Computed values

Within DD-RSH-CAM, the La_{Ga} defect in corundum-type Ga2O3 is found to have a highest stable charge of 3 e and a lowest stable charge of 0.00 e.

Within HSE06, the H_{N} defect in ordered In0.125Al0.875N [#8] (ordered alloy, Wyckoff 4b, NN: 3 Al + 1 In, d_avg = 1.92 Å) (remark: a further charge may be stable) is found to have a highest stable charge of 2 e and a lowest stable charge of 0.00 e.

The Ca_{Hf} defect in tetragonal HfO2 was studied in DD-RSH-CAM (remark: a further charge may be stable), where its highest stable charge equals 0.00 e and its lowest stable charge equals -2 e.

The Fe_{Al} defect in B3 AlP was studied in r2SCAN with HSE06 band edges (remark: a further charge may be stable; this method missed its lab check), where its highest stable charge equals 0.00 e and its lowest stable charge equals -1 e.

Within r2SCAN with HSE06 band edges, Y on Al's site in α-Al2O3 [R-3c] is found to have a highest stable charge of 1 e and a lowest stable charge of 0.00 e.

Ag on Ga's site in wurtzite GaN [P63mc] was studied in HSE06, where its highest stable charge equals 1 e and its lowest stable charge equals -2 e.

The Cr_{Ga} defect in zincblende GaAs [#216] was studied in r2SCAN with HSE06 band edges (remark: this method missed its lab check), where its highest stable charge equals 1 e and its lowest stable charge equals -1 e.

a single B atom adsorbed on a suspended 2H-MoS2 monolayer was studied in HSE06 (remark: a charge is only barely stable), where its highest stable charge equals 1 e and its lowest stable charge equals -1 e.